First-principles data

r2SCAN+rVV10 shifted to the HSE06 gap gives AlTe (C2/m) a static index of refraction (electronic only) of 2.61, an electronic contribution to the dielectric constant of 6.82, a real part of the complex refractive index at 589 nm of 2.88, a birefringence in the long-wavelength limit of 0.122, a Δn at 589 nm of 0.209 and a direct absorption onset at α = 1 μm⁻¹ of 2.31 eV.